Simulation summary

compound & symmetry & functional & remark & energy relative to the composition-weighted average of SnSiO$_{4}$ and SnGeO$_{4}$ in their P21 forms [meV atom⁻¹] \\
\hline
Sn$_{2}$SiGeO$_{8}$ & P1, No. 1 & MACE-MPA-0+D3(BJ) (machine-learned potential) & doubtful: the cell and its end members may not have kept one structure & 47.43 \\